chalcopyrite ZnSiP2 (space group I-42d), (110) surface, 7.6 Å film by GGA-PBE (remark: doubtful: it includes the strain energy of another functional's geometry) → surface formation energy 0.81 J/m²
O5RuW (space group Amm2), (010) slab, slab thickness = 9.8 Å by GGA-PBEsol → surface formation energy 0.95 J/m²
AgAu2Pd (space group P-6m2), (11-20) slab, slab thickness = 8.7 Å by r²SCAN (remark: doubtful: it includes the strain energy of another functional's geometry) → surface formation energy 1.22 J/m²
LaOS (space group Cmce), (110) slab, slab thickness = 5.4 Å by LDA → surface formation energy 1.19 J/m²
Li3Cl2I (space group I4/mmm), (100) surface, 9.7 Å film by LAK (remark: doubtful: it includes the strain energy of another functional's geometry) → surface formation energy 0.23 J/m²
ordered CdS0.2Se0.8 (space group Imm2), (100) slab, slab thickness = 6.5 Å by PET-OMat-S (machine-learned potential) → surface formation energy 0.30 J/m²
ordered AlP0.5As0.5 (space group R3m), (11-20) slab, slab thickness = 7.9 Å by PBE+D3(BJ) (remark: doubtful: it includes the strain energy of another functional's geometry) → surface formation energy 1.08 J/m²
GePbSi4 (space group P3m1), (11-20) slab, slab thickness = 6.1 Å by GGA-PBE → surface formation energy 0.70 J/m²
Hg4ZnTe5 (space group I-4m2), (100) surface, 4.6 Å film by LDA (remark: doubtful: it includes the strain energy of another functional's geometry) → surface formation energy 0.23 J/m²
GeTiW (space group P-62m), (10-10) slab, slab thickness = 18.2 Å by GGA-PBEsol → surface formation energy 2.35 J/m²
CuNi (space group C2/m), (100) slab, slab thickness = 8.1 Å by PET-OMat-S (machine-learned potential) → surface formation energy 1.76 J/m²
WMo5 (space group P2/m), (100) surface, 5.4 Å film by GGA-PBE (remark: doubtful: it includes the strain energy of another functional's geometry) → surface formation energy 3.18 J/m²
Ir2Cu (space group I4/mcm), (101) surface, 8.8 Å film by RPBE (remark: doubtful: it includes the strain energy of another functional's geometry) → surface formation energy 0.73 J/m²
Ba2TiO4 (space group I4/mmm), (001) surface, 20.2 Å film by GGA-PBEsol (remark: doubtful: it includes the strain energy of another functional's geometry) → surface formation energy 0.43 J/m²
CN2Ti2Zr (space group I4/mmm), (110) slab, slab thickness = 8.8 Å by PET-OMAD-S (machine-learned potential) → surface formation energy 1.26 J/m²
1T''-niobium ditelluride, (010) slab, slab thickness = 3.6 Å by GGA-PBEsol → surface formation energy 0.66 J/m²